First-principles data

Task: estimate the GGA-PBEsol result for the (11-20) surface of Zr2ZnN (zirconium zinc nitride) (space group R-3m) (8.1-Å-thick slab).
Answer: density of states within about 0.2 eV of the Fermi energy 0.663 states/eV per atom

Q: What does HSE give for MgCdSSe (space group P4/mmm)?
A: The a-axis length is 3.878 Å, the cell length c is 5.468 Å, the theoretical density is 5.004 g cm⁻³, the avg. NN distance rNN is 2.734 Å and the separation of the closest pair of atoms is 2.734 Å.

Task: estimate the N12-SX result for the (010) surface of Cu2CdSiSSe3 (space group Cm) (4.0-Å-thick slab).
Answer: computed Eg 2.63 eV

Q: What does BEEF-vdW give for the (100) surface of CaAg2GeS4 (space group I222) (13.5-Å-thick slab)?
A: The conduction band minimum below the vacuum level is 4.78 eV.

Task: estimate the r2SCAN+SOC result for a neutral Te-on-Sc antisite (site 2 of 2) in Sc3Te4 (scandium telluride) (space group Cmmm) (supercell size: 28 atoms).
Answer: density of states within about 0.4 eV of the Fermi energy 0.243 states/eV per atom

Task: estimate the r2SCAN+rVV10 result for the (100) surface of Ge2Si2C (space group Imm2) (5.4-Å-thick slab) (remark: doubtful: the cells may differ in a second way, such as a distortion that only some of them made, so their differences needn't come from the stated change).
Answer: density of states within about 0.2 eV of the Fermi energy 0.314 states/eV per atom

Task: estimate the BEEF-vdW result for the (11-20) surface of NaRhS2 (sodium rhodium sulfide) (space group P-3m1) (10.8-Å-thick slab).
Answer: γ_surf 0.99 J/m²

Task: estimate the PET-MAD-S 1.6 (machine-learned potential) result for As substituting for P in Al5PSb4 (space group Cm) (1 in 5).
Answer: energy of substitution 0.03 eV